Computed values

- Zn4Si2O7(OH)2 (Imm2): r2SCAN volumetric mass density 3.33 g cm⁻³, decomposition energy ΔEd (compound minus competing phases) 28 meV atom⁻¹, E_coh per atom 4.69 eV atom⁻¹
- Ga(SH)S (Pna2_1): r2SCAN volumetric mass density 2.86 g cm⁻³, decomposition energy ΔEd (compound minus competing phases) 8 meV atom⁻¹, E_coh per atom 3.33 eV atom⁻¹